NH3* on PhEt-covered Mo(110) (1.7 PhEt nm⁻²), 1.75 nm² cell, PhEt: ethylbenzene
functional: RPBE//rev-vdW-DF2
remark: the same calculation in rev-vdW-DF2 missed its lab check on clean surfaces; the search may have missed a lower arrangement of the layer; the clean surface's cell may differ in width
shift in adsorption energy vs. the clean surface (positive if weaker): 0.38 eV